DFT results

According to ωB97X-D3(BJ), gaseous IrCl3(OH)⁻ (triplet, anion of: trichloro(hydroxo)iridium) has a shortest centre–ligand Ir–Cl bond distance of 2.270 angstrom, a longest Ir–Cl distance from the central atom to a ligand of 2.300 angstrom, an Ir–O distance of 1.923 angstrom, a smallest Cl–Ir–Cl valence angle of 91 °, a largest Cl–Ir–Cl bond angle of 177 ° and a minimum Cl-Ir-O angle of 88 °.
According to ωB97X-D3(BJ), gaseous IrCl3(OH) (name: trichloro(hydroxo)iridium) has a shortest centre–ligand Ir–Cl bond distance of 2.200 angstrom, a longest Ir–Cl distance from the central atom to a ligand of 2.237 angstrom, an Ir–O distance of 1.885 angstrom, a smallest Cl–Ir–Cl valence angle of 91 °, a largest Cl–Ir–Cl bond angle of 175 ° and a minimum Cl-Ir-O angle of 87 °.